Calculated properties

Q: What does HSE06 give for interstitial H near the interface of amorphous HfO2 on amorphous SiO2 (5.5 Å into the amorphous HfO2 from interface 2, bonded to 1 O at charge +2, bonded to 3 Hf at charge -1) (remark: one site in one model; shallow levels aren't counted)?
A: The stable charge with the Fermi level at the VBM of amorphous HfO2 is 1 e and the stable charge with the Fermi level at the CBM of amorphous HfO2 is -1 e.

Task: estimate the scalar-relativistic PBE0 result for an isolated system of one neutral argon atom and one neutral copper atom (lowest-energy electronic solution found, vs. two non-interacting atoms) (remark: not checked against measurements).
Answer: interaction energy (1.8 Å apart) 2.012 eV, interaction energy (2 Å apart) 0.912 eV, interaction energy (2.2 Å apart) 0.468 eV, interaction energy (2.4 Å apart) 0.266 eV, interaction energy (2.6 Å apart) 0.159 eV and interaction energy (2.8 Å apart) 0.094 eV

Q: What does r2SCAN give for a Zr dopant on a Hf site adjacent to interstitial O in m-HfO2 (defect charge 0, O site with CN = 3, host d(O–Hf) = 2.04–2.14 Å)?
A: The Bader charge of O (mean over 2 atoms 3.5 Å from the defect's centre, the lower in value of 2 sorts there) is -1.35 e, the Bader charge of O (one atom 3.5 Å from the defect's centre, the higher in value of 2 sorts there) is -1.27 e, the Bader charge of O (one atom 3.6 Å from the defect's centre) is -1.28 e, the Bader charge of O (one atom 3.9 Å from the defect's centre) is -1.35 e and the Bader charge of O (one atom 5.1 Å from the defect's centre) is -1.35 e.

Q: What does scalar-relativistic LDA give for an isolated system of one neutral sulfur atom and one neutral iodine atom (lowest-energy electronic solution found, vs. two non-interacting atoms) (remark: not checked against measurements)?
A: The interaction energy (0.6 Å apart) is 908.6 eV, the interaction energy (0.7 Å apart) is 546.1 eV, the interaction energy (0.8 Å apart) is 340.9 eV, the interaction energy (0.9 Å apart) is 223.4 eV, the interaction energy (1 Å apart) is 150.4 eV and the interaction energy (1.1 Å apart) is 102.1 eV.

Task: estimate the transition-state theory on rev-vdW-DF2//r2SCAN+rVV10 result for the reaction Ru(EtCp)2 → C14H17Ru* + H* (by C-H scission, on the surface's metal atoms; Ru(EtCp)2 = bis(ethylcyclopentadienyl)ruthenium) at a full inhibitor layer of butanal (bound by butanal → C4H7O* + ½ H2; 5.6 per nm²) on pristine (100) surface of TiN (1.78 nm² supercell, gas pressure 10 Pa) (remark: not checked against measurements; a higher saddle may lie on the way; an unconfirmed saddle; assumes that the H is carried off; with estimated vibrations).
Answer: log10 of the net rate per site in s⁻¹, ignoring competing reactions (150 °C) -31.8, log10 of the net rate per site in s⁻¹, ignoring competing reactions (250 °C) -25.9 and log10 of the net rate per site in s⁻¹, ignoring competing reactions (350 °C) -21.9

Q: What does r2SCAN+rVV10//rev-vdW-DF2 give for the reaction Ir(MeCp)(cod)(g) + 14 (CH3)2NNH2(g) → Ir(s) + 14 CH3NCH2(g) + 14 HCN(g) + 47/2 H2(g) (cod: 1,5-cyclooctadiene) (remark: this method missed its lab check, putting depositions too far uphill)?
A: The electronic reaction energy is 29.96 eV, the reaction free energy with each gas at 1 bar (200 °C) is -2.52 eV, the reaction free energy with each gas at 1 bar (300 °C) is -7.85 eV and the reaction free energy with each gas at 1 bar (400 °C) is -13.27 eV.

Task: estimate the LDA result for hexagonal wurtzite AlN ((0001)-oriented film, 0% biaxial strain) (remark: the same calculation in r2SCAN+rVV10 missed its lab check).
Answer: electromechanical coupling kt² 8.0 %

Task: estimate the r2SCAN result for an O atom (bonded to 1 In, 1 Ga and 1 Zn; 2.95 Å from the defect) at an O vacancy (charge 0; the missing O was bonded to 2 In and 2 Zn; nearest metals In at 1.4 Å, Zn at 2.2 Å, Zn at 2.6 Å, Zn at 2.6 Å and In at 2.7 Å) in amorphous In-Ga-Zn oxide (In:Ga:Zn = 5:1:6) (remark: such values missed their lab check; a learned potential made the glass).
Answer: quadrupole coupling C_Q of ¹⁷O 4.95 MHz and field-gradient asymmetry η 0.75

Task: estimate the r2SCAN+rVV10 result for a freestanding (-111)-oriented monoclinic ZrO2 (P21/c) thin film with a thickness of 5 cation layers (1 NH3 adsorbed on each surface per 44 Å² cell) (remark: not checked against measurements).
Answer: spacing between cation layers 1 and 2 (counted from the surface, mean of both faces) 3.167 Å and spacing between cation layers 2 and 3 (counted from the surface, mean of both faces) 3.157 Å

Task: estimate the r2SCAN result for a Zn atom (bonded to 5 O; 2.91 Å from the defect) at interstitial H (charge -1; as a hydroxyl; nearest metals Ga at 2.7 Å, In at 2.8 Å, In at 2.8 Å, Zn at 2.9 Å and In at 2.9 Å) in amorphous InGaZnO4 (remark: such values missed their lab check; a learned potential made the glass; it may ionize in a larger cell; metals trap two of the electrons, and in HSE06 such forms are almost never as stable as charge +1).
Answer: quadrupole coupling C_Q of ⁶⁷Zn -24.1 MHz and field-gradient asymmetry η 0.78

Task: estimate the RPBE ΔSCF on r2SCAN+rVV10 geometries result for a surface Al atom (bonded to 8 Ru and 6 Al; 2.1 Å below the surface's top heavy atom; one of 8 alike) of bare, unpassivated (110) RuAl (remark: its lab check passed, but had no case like this; its calibration, in a metal, may not carry over).
Answer: core-level Al 2p3/2 binding energy (from the Fermi level, calibrated to one measured line) 71.78 eV

Q: What does r2SCAN+rVV10 give for anatase TiO2 with 1 Zn for Ti and 1 O vacancy in 16 formula units (lowest arrangement found, stress-free, space group Pm) (remark: not checked against measurements)?
A: The calculated band gap is 2.53 eV.